Computed values

DFT (LDA) run on 3-layer stack of WSi2N4 in AbBcBbA CaAbAaC AcCbCcA stacking, stacking order: bottom → top, anions: uppercase (remark: not checked against measurements) finished: mean electrostatic potential at layer 2's atoms minus layer 1's (from the bottom) = -129.9 mV, mean electrostatic potential at layer 3's atoms minus layer 2's (from the bottom) = -4.4 mV